DFT results

Pt4La4Ca in I4/m by r²SCAN → states at the Fermi level per eV per atom of its element (Ca 3d) 0.40, states at the Fermi level per eV per atom of its element (La 5d) 0.80, states at the Fermi level per eV per atom of its element (La 4f) 0.10, states at the Fermi level per eV per atom of its element (Pt 5d) 0.068
KNpSnCl6 in P-31c by r2SCAN+rVV10 → net moment 0.44 μB per atom
RbClF4 in C2/c by r²SCAN → hole mass (along c) 4.1 m_e, hole mass (along b) 23 m_e
Y3RhAu in P21/c by r²SCAN → calculated band gap 0.00 eV
Ta2RuB2 in P4/mbm by r²SCAN → resistivity times mean free path along worst axis 17.2 ×10⁻¹⁶ Ω m²
LaGdO2 in R-3m by r²SCAN → nearest neighbours (Gd–O) 2.36 Å, nearest neighbours (La–O) 2.69 Å
Zn2Y6S3 in C2/m by r²SCAN → shear modulus 36.7 GPa, Young's modulus 93.0 GPa, Poisson ratio 0.27, density 4.73 g/cm³, hydrostatic bulk modulus 66.6 GPa, universal anisotropy index 1.0
FeMnY2Ge2C in Cm by r²SCAN → band centre from the Fermi level (filled shells, Ge 4s) -9.15 eV, electrons per atom (filled shells, Ge 4p) 3.2, band centre from the Fermi level (filled shells, Ge 4p) -3.09 eV, electrons per atom (filled shells, C 2p) 3.4, band centre from the Fermi level (filled shells, C 2p) -3.50 eV
SnIn4Rh5 in P4/mmm by r²SCAN → plasma frequency 5.04 eV, rms Fermi velocity 6.54 ×10⁵ m/s, resistivity times mean free path 14.1 ×10⁻¹⁶ Ω m², lowest plasma frequency 4.46 eV, highest plasma frequency 6.03 eV, resistivity times mean free path along best axis 10.3 ×10⁻¹⁶ Ω m²
BiCs4SbCl12 in I41/amd by r2SCAN+rVV10 → bulk over shear modulus 1.90, longitudinal sound speed 2.55 km/s, transverse sound speed 1.42 km/s, mean sound speed 1.58 km/s, Debye temperature 150 K, minimum lattice thermal conductivity 0.30 W/(m K)
Cr2Ni9Ge in P4/mmm by r²SCAN → elastic constant (C11) 276 GPa, elastic constant (C12) 153 GPa, elastic constant (C13) 167 GPa, elastic constant (C33) 262 GPa, elastic constant (C44) 138 GPa, elastic constant (C66) 139 GPa
NaPbO(AsO4) in C2/c by r²SCAN → distance to the next valence band 0.13 eV
silicon(IV) selenide (SiSe2) in P21/c by r2SCAN+rVV10 → hole mass (at 2° from c) 3.3 m_e, hole mass (along b) 4.7 m_e, hole mass (at 2° from the normal to the bc plane) 6.1 m_e
BaV4F12 in I4/mmm by r2SCAN+U → mean Bader charge (Ba) 1.71 e, mean Bader charge (V) 1.92 e, mean Bader charge (F) -0.78 e
MnAuSn2 in P-3m1 by HSE → calculated band gap 0.00 eV
Ti5In2Sb in I4/mmm by r²SCAN (remark: metallic, and in good metals electrons carry most of the heat) → bulk over shear modulus 1.76, longitudinal sound speed 5.54 km/s, transverse sound speed 3.15 km/s, mean sound speed 3.51 km/s, Debye temperature 396 K, minimum lattice thermal conductivity 0.95 W/(m K)
C10H10Cu3N4O12 in P21/c by r2SCAN+rVV10 → energy of formation -0.66 eV per atom
In3Ga in Fm-3m by r²SCAN → volume 24.6 Å³ per atom
PuLiKBr6 in P-31c by r2SCAN+rVV10 → hole mass (in the ab plane) 2.8 m_e, hole mass (along c) 15 m_e
LaMgPdSi2 in I-4m2 by r²SCAN → nearest neighbours (Si–Si) 2.38 Å, nearest neighbours (Mg–Si) 2.60 Å, nearest neighbours (Pd–Si) 2.60 Å, nearest neighbours (La–Si) 3.21 Å
tetragonal strontium tin oxide in I4/mcm by r²SCAN → electron mass (in the ab plane) 0.32 m_e, electron mass (along c) 0.28 m_e
C10H14Cl6N4Sn in P-1 by r2SCAN+rVV10 → hole mass (at 15° from [110]) 9.4 m_e, hole mass (at 17° from [1−10]) 20 m_e, hole mass (at 17° from the normal to the ab plane) 29 m_e
ordered ZnSiSb0.5As1.5 in C2 by r²SCAN → hole mass (at 28° from the normal to the ab plane) 0.21 m_e, hole mass (along b) 0.34 m_e, hole mass (at 28° from a) 0.53 m_e
In3ZnLa in I4mm by r²SCAN → electrons per atom (filled shells, In 5s) 1.1, band centre from the Fermi level (filled shells, In 5s) -6.07 eV, electrons per atom (filled shells, In 5p) 2.3, band centre from the Fermi level (filled shells, In 5p) -3.30 eV